PBE run on HfZrGeSiO8 in I-4 (remark: doubtful) finished: hole mass (harmonic mean over directions) = 1.520 m_e
PBE+D3(BJ) run on Ga4Se3S in P3m1, under biaxial strain of -1% in the (0001) plane finished: hole mass (harmonic mean over directions) = 0.281 m_e, energy relative to the unstrained cell = 1.976 meV/atom, mean in-plane stress, positive in tension = -1.211 GPa
PBE+D3(BJ) run on CaBi2SnO6 in R-3, +0.75% biaxial strain in the (0001) plane (remark: doubtful) finished: hole mass (harmonic mean over directions) = 2.518 m_e
PW91 run on CdZnTe2 in P-4m2, under biaxial strain of -1% in the (001) plane finished: hole mass (harmonic mean over directions) = 0.153 m_e, energy relative to the unstrained cell = 1.027 meV/atom, mean in-plane stress, positive in tension = -0.502 GPa
LDA (VWN) run on Zn2SSe in P3m1 finished: hole mass (harmonic mean over directions) = 0.281 m_e
GFN1-xTB (tight binding) run on WMo2S4Se2 in Cm, -1.5% uniaxial strain parallel to [010] finished: hole mass (harmonic mean over directions) = 1.326 m_e
PBEsol run on NaInTe2 in I4/mcm, at a pressure of 1 GPa finished: hole mass (harmonic mean over directions) = 0.438 m_e
r2SCAN run on CdZn2SeTe2 in Cm, under biaxial strain of +2.4% in the (010) plane finished: hole mass (harmonic mean over directions) = 0.231 m_e, energy relative to the unstrained cell = 9.495 meV/atom, mean in-plane stress, positive in tension = 2.186 GPa
rSCAN run on LaYGa2O6 in P4/mmm, at a pressure of 6 GPa finished: hole mass (harmonic mean over directions) = 0.904 m_e
rSCAN run on GeZrO4 in R-3m finished: hole mass (harmonic mean over directions) = 1.486 m_e
mBJ run on Pb2BiNbO6 in Amm2, under biaxial strain of -1% in the (010) plane finished: hole mass (harmonic mean over directions) = 0.733 m_e
r2SCAN+D4 run on Al4P3As in Amm2 finished: hole mass (harmonic mean over directions) = 0.330 m_e, shear modulus (Hill average) = 50.04 GPa, Young's modulus (Hill average) = 126.3 GPa, Poisson's ratio (Hill average) = 0.262, Vickers hardness (empirical estimate) = 7.556 GPa
PBE run on ferroelectric LiTaO3 in R3c, under uniaxial strain of +1.5% in the [11-20] direction, other dimensions fixed (remark: doubtful) finished: hole mass (harmonic mean over directions) = 2.078 m_e
r2SCAN run on LiCuIn2S4 in I-4 finished: hole mass (harmonic mean over directions) = 0.595 m_e
PBE+D3(BJ) run on Sn2PtS5Se in Cm, under biaxial strain of +2% in the (100) plane finished: hole mass (harmonic mean over directions) = 0.509 m_e, energy relative to the unstrained cell = 4.599 meV/atom, mean in-plane stress, positive in tension = 1.725 GPa
LDA run on InScO3 in P3m1 (remark: doubtful) finished: hole mass (harmonic mean over directions) = 1.259 m_e
PBE+D3(BJ) run on InAgP2O6 in C2 (remark: doubtful) finished: hole mass (harmonic mean over directions) = 3.323 m_e
LDA run on Ba2SrHf3O9 in P4/mmm (remark: doubtful) finished: hole mass (harmonic mean over directions) = 1.182 m_e
optB88-vdW run on CsSbP2O8 in P-3, -1.6% uniaxial strain parallel to [0001] finished: hole mass (harmonic mean over directions) = 2.433 m_e, energy relative to the unstrained cell = 0.328 meV/atom, uniaxial stress, positive in tension = -0.636 GPa
PBE run on NaAu3S2 in Fd-3m finished: hole mass (harmonic mean over directions) = 0.586 m_e
LDA run on InAlN2 in Cm, -3% uniaxial strain parallel to [100] finished: hole mass (harmonic mean over directions) = 0.428 m_e, energy relative to the unstrained cell = 8.144 meV/atom, uniaxial stress, positive in tension = -6.654 GPa
PBEsol+D3(BJ) run on In3GaSe4 in P3m1 (remark: doubtful: the gap is so narrow that the bands may be inverted) finished: hole mass (harmonic mean over directions) = 0.094 m_e
PBE run on Sr2ZrSnO6 in C2/m, +1.5% biaxial strain in the (001) plane, other dimensions held (remark: doubtful) finished: hole mass (harmonic mean over directions) = 2.165 m_e
PBE run on Na3LiS4 in P-3m1, under biaxial strain of -1.2% in the (0001) plane (remark: doubtful) finished: hole mass (harmonic mean over directions) = 1.317 m_e